Computed values

Crystal, Symmetry, Method, Result
La3NiAg, C2/m, r2SCAN, unscreened free-carrier plasma energy ħω_p 2.25 eV; minimum unscreened plasma energy over polarizations 1.99 eV; lowest plasmon energy ħω_pl 10.83 eV; −ε1/ε2 at 633 nm 0.37; solar absorptivity of the opaque material 38 %; luminous transmittance of a 10 nm thick film 27 %
PtCuAuZn, Pmmm, r2SCAN, unscreened free-carrier plasma energy ħω_p 6.08 eV; minimum unscreened plasma energy over polarizations 4.44 eV; −ε1/ε2 at 633 nm 0.41; solar absorptivity of the opaque material 34 %; luminous transmittance of a 10 nm thick film 24 %; hyperbolic window width 0.00 eV
Ca₂Ir₄ZnSi₃, P4̄m2, r2SCAN, unscreened free-carrier plasma energy ħω_p 3.71 eV; minimum unscreened plasma energy over polarizations 3.13 eV; lowest plasmon energy ħω_pl 18.77 eV; solar absorptivity of the opaque material 42 %; luminous transmittance of a 10 nm thick film 23 %; hyperbolic window width 0.00 eV
HfTaMo, I4mm, r2SCAN, unscreened free-carrier plasma energy ħω_p 5.25 eV; minimum unscreened plasma energy over polarizations 3.81 eV; lowest plasmon energy ħω_pl 13.84 eV; solar absorptivity of the opaque material 40 %; luminous transmittance of a 10 nm thick film 19 %; hyperbolic window width 0.00 eV
Y2ScZrO, P4/mmm, r2SCAN, unscreened free-carrier plasma energy ħω_p 2.50 eV; lowest plasmon energy ħω_pl 7.76 eV; −ε1/ε2 at 633 nm 0.09; solar absorptivity of the opaque material 47 %; luminous transmittance of a 10 nm thick film 34 %; hyperbolic window width 0.00 eV
La₃Ir₂CuIn₃, P6̄2m, r2SCAN, unscreened free-carrier plasma energy ħω_p 3.71 eV; minimum unscreened plasma energy over polarizations 2.81 eV; lowest plasmon energy ħω_pl 12.74 eV; −ε1/ε2 at 633 nm 0.22; solar absorptivity of the opaque material 41 %; luminous transmittance of a 10 nm thick film 25 %
NiRu₂IrAl₄, R3̄m, r2SCAN, unscreened free-carrier plasma energy ħω_p 5.04 eV; minimum unscreened plasma energy over polarizations 4.95 eV; lowest plasmon energy ħω_pl 21.90 eV; solar absorptivity of the opaque material 47 %; luminous transmittance of a 10 nm thick film 30 %; hyperbolic window width 0.00 eV
Yb₄Rh₇Sb₆, Im3̄m, r2SCAN, unscreened free-carrier plasma energy ħω_p 2.03 eV; solar absorptivity of the opaque material 46 %; luminous transmittance of a 10 nm thick film 26 %; average interband contribution to Im(ε) in the 800–2500 nm range 36
Ca₃Pt₂Ga₉, Immm, r2SCAN, unscreened free-carrier plasma energy ħω_p 3.84 eV; minimum unscreened plasma energy over polarizations 2.49 eV; lowest plasmon energy ħω_pl 14.10 eV; −ε1/ε2 at 633 nm 0.20; solar absorptivity of the opaque material 38 %; luminous transmittance of a 10 nm thick film 21 %
Pd5Cu4Ga, P4/mmm, r2SCAN, unscreened free-carrier plasma energy ħω_p 5.14 eV; minimum unscreened plasma energy over polarizations 4.90 eV; −ε1/ε2 at 633 nm 0.58; solar absorptivity of the opaque material 35 %; luminous transmittance of a 10 nm thick film 28 %; hyperbolic window width 0.00 eV
HfAg₂Zn₉, R3̄m, r2SCAN, unscreened free-carrier plasma energy ħω_p 3.62 eV; minimum unscreened plasma energy over polarizations 3.36 eV; lowest plasmon energy ħω_pl 12.34 eV; solar absorptivity of the opaque material 39 %; luminous transmittance of a 10 nm thick film 16 %; hyperbolic window width 0.00 eV
SrCaPdSi₃, Fmmm, r2SCAN, unscreened free-carrier plasma energy ħω_p 3.28 eV; minimum unscreened plasma energy over polarizations 1.95 eV; lowest plasmon energy ħω_pl 13.66 eV; solar absorptivity of the opaque material 56 %; luminous transmittance of a 10 nm thick film 42 %; hyperbolic window width 0.00 eV
TiNbCu, P4/nmm, r2SCAN, unscreened free-carrier plasma energy ħω_p 5.18 eV; minimum unscreened plasma energy over polarizations 3.66 eV; lowest plasmon energy ħω_pl 12.20 eV; −ε1/ε2 at 633 nm 0.20; solar absorptivity of the opaque material 37 %; luminous transmittance of a 10 nm thick film 19 %
Pt₅GaAl₂, Pbam, r2SCAN, unscreened free-carrier plasma energy ħω_p 3.79 eV; minimum unscreened plasma energy over polarizations 3.32 eV; lowest plasmon energy ħω_pl 18.84 eV; −ε1/ε2 at 633 nm 0.04; solar absorptivity of the opaque material 42 %; luminous transmittance of a 10 nm thick film 18 %
ScRuRhSi, F4̄3m, r2SCAN, unscreened free-carrier plasma energy ħω_p 1.52 eV; lowest plasmon energy ħω_pl 16.82 eV; solar absorptivity of the opaque material 50 %; luminous transmittance of a 10 nm thick film 24 %; average interband contribution to Im(ε) in the 800–2500 nm range 24
RhSn, P213, r2SCAN, unscreened free-carrier plasma energy ħω_p 1.89 eV; lowest plasmon energy ħω_pl 16.26 eV; solar absorptivity of the opaque material 49 %; luminous transmittance of a 10 nm thick film 19 %; average interband contribution to Im(ε) in the 800–2500 nm range 29
V4AlC2, Cmcm, r2SCAN, unscreened free-carrier plasma energy ħω_p 3.07 eV; minimum unscreened plasma energy over polarizations 2.08 eV; lowest plasmon energy ħω_pl 22.63 eV; solar absorptivity of the opaque material 44 %; luminous transmittance of a 10 nm thick film 20 %; hyperbolic window width 0.00 eV
Y₃Pt₂AgIn₃, P6̄2m, r2SCAN, unscreened free-carrier plasma energy ħω_p 3.86 eV; minimum unscreened plasma energy over polarizations 2.88 eV; lowest plasmon energy ħω_pl 11.82 eV; solar absorptivity of the opaque material 44 %; luminous transmittance of a 10 nm thick film 24 %; hyperbolic window width 0.00 eV
NbPdSn, P6₃/mmc, r2SCAN, unscreened free-carrier plasma energy ħω_p 2.99 eV; minimum unscreened plasma energy over polarizations 2.81 eV; lowest plasmon energy ħω_pl 16.06 eV; solar absorptivity of the opaque material 47 %; luminous transmittance of a 10 nm thick film 29 %; hyperbolic window width 0.00 eV
C₂₂H₁₆AgN₂O₈S₈, P1̄, r²SCAN+rVV10, unscreened free-carrier plasma energy ħω_p 0.92 eV; minimum unscreened plasma energy over polarizations 0.00 eV; lowest plasmon energy ħω_pl 0.67 eV; onset of interband transitions 3.09 eV; extent of the optically clear region above the plasmon energy 2.42 eV; solar absorptivity of the opaque material 87 %
Sb16S3, R-3m, r²SCAN+rVV10, unscreened free-carrier plasma energy ħω_p 1.67 eV; minimum unscreened plasma energy over polarizations 1.13 eV; lowest plasmon energy ħω_pl 16.49 eV; solar absorptivity of the opaque material 37 %; luminous transmittance of a 10 nm thick film 10 %; hyperbolic window width 0.00 eV
Sr₂PdPtIn₄, Amm2, r2SCAN, unscreened free-carrier plasma energy ħω_p 4.24 eV; minimum unscreened plasma energy over polarizations 3.56 eV; lowest plasmon energy ħω_pl 11.06 eV; −ε1/ε2 at 633 nm 0.10; solar absorptivity of the opaque material 40 %; luminous transmittance of a 10 nm thick film 28 %
Ca₃Pt₄Ge₄, Immm, r2SCAN, unscreened free-carrier plasma energy ħω_p 3.46 eV; minimum unscreened plasma energy over polarizations 3.06 eV; lowest plasmon energy ħω_pl 14.71 eV; solar absorptivity of the opaque material 50 %; luminous transmittance of a 10 nm thick film 30 %; hyperbolic window width 0.00 eV
LaNi₂In₃, P6/mmm, r2SCAN, unscreened free-carrier plasma energy ħω_p 2.99 eV; minimum unscreened plasma energy over polarizations 2.78 eV; lowest plasmon energy ħω_pl 12.48 eV; −ε1/ε2 at 633 nm 0.21; solar absorptivity of the opaque material 42 %; luminous transmittance of a 10 nm thick film 31 %